Calculated properties

According to PBEsol, Sr5MgO6 (space group C2/m) (under biaxial strain of +3% in the (100) plane) (remark: doubtful: two programs disagree under PBEsol) has a strain energy Es of 16.05 meV/atom.
At the GFN1-xTB (tight binding) level, In2Ga2BAs5 (space group I-4m2) (uniaxially strained by +1.5% along [110]) shows a strain energy Es of 0.639 meV/atom and an axial stress under uniaxial loading (tensile positive) of 0.634 GPa.